We ran hybrid DFT (HSE06) on La on Hf's site next to Ta on Hf's site in HfO2 (Pca21) (charge -3, spin 1/2, about C1 symmetry, nucleus: O with 2 Hf at 2.03 to 2.09 Å and 1 Ta at 2.09 Å, 2.09 Å from the atom with the most spin) (remark: the electron may be partly the host's own) and found that its isotropic ¹⁷O hyperfine constant A_iso is -0.58 MHz, its anisotropic ¹⁷O hyperfine coupling constant b (A∥ = a + 2b) is -3.95 MHz, its ¹⁷O CQ is 2.47 MHz, its asymmetry of the EFG tensor is 0.50, its Voronoi atomic spin population ρ is 0.037 electrons and its atomic p spin population ρp (PAW sphere) is 0.010 electrons.